Calculated properties

r2SCAN+rVV10 run on Cd in place of Al at the 180° domain wall on (11-20) in wurtzite AlN, the armchair inversion boundary, charge -1, one defect per 107 Å² of wall finished: shortest bond of Cd (at its best place at the wall) = 2.16 Å, Bader charge of Cd (at its best place at the wall) = 0.96 e, shortest bond of Cd (in its preferred domain) = 2.16 Å, Bader charge of Cd (in its preferred domain) = 0.96 e